DFT results

* Mn2Co3Zn [Cmmm, #65]: DFT (r2SCAN) absorption cross section per particle volume (C_abs/V) for a small sphere immersed in water, 400 to 700 nm 12 μm²/μm³, absorption cross section per particle volume (C_abs/V) for a small sphere immersed in water, 700 to 1350 nm 6.6 μm²/μm³
* La3YAl4 [P4/mmm, #123]: DFT (r2SCAN) absorption cross section per particle volume (C_abs/V) for a small sphere immersed in water, 400 to 700 nm 13 μm²/μm³, absorption cross section per particle volume (C_abs/V) for a small sphere immersed in water, 700 to 1350 nm 3.1 μm²/μm³
* ZrGaSb [Fdd2]: DFT (r2SCAN) absorption cross section per particle volume (C_abs/V) for a small sphere immersed in water, 400 to 700 nm 11 μm²/μm³, absorption cross section per particle volume (C_abs/V) for a small sphere immersed in water, 700 to 1350 nm 4.6 μm²/μm³
* Hf2Ru5ZnB2 [P4/mbm, #127]: DFT (r2SCAN) absorption cross section per particle volume (C_abs/V) for a small sphere immersed in water, 400 to 700 nm 10 μm²/μm³, absorption cross section per particle volume (C_abs/V) for a small sphere immersed in water, 700 to 1350 nm 6.1 μm²/μm³
* BaMg13 [Fm-3c, #226]: DFT (r2SCAN) absorption cross section per particle volume (C_abs/V) for a small sphere immersed in water, 400 to 700 nm 9.6 μm²/μm³, absorption cross section per particle volume (C_abs/V) for a small sphere immersed in water, 700 to 1350 nm 2.3 μm²/μm³
* CaZnBi2 [P4/nmm]: r²SCAN+rVV10 absorption cross section per particle volume (C_abs/V) for a small sphere immersed in water, 400 to 700 nm 8.7 μm²/μm³, absorption cross section per particle volume (C_abs/V) for a small sphere immersed in water, 700 to 1350 nm 7.7 μm²/μm³
* Mg5Pt2Ag [Pbam]: DFT (r2SCAN) absorption cross section per particle volume (C_abs/V) for a small sphere immersed in water, 400 to 700 nm 25 μm²/μm³, absorption cross section per particle volume (C_abs/V) for a small sphere immersed in water, 700 to 1350 nm 1.9 μm²/μm³
* ScAl2 [P63/mmc, #194]: DFT (r2SCAN) absorption cross section per particle volume (C_abs/V) for a small sphere immersed in water, 400 to 700 nm 13 μm²/μm³, absorption cross section per particle volume (C_abs/V) for a small sphere immersed in water, 700 to 1350 nm 4.4 μm²/μm³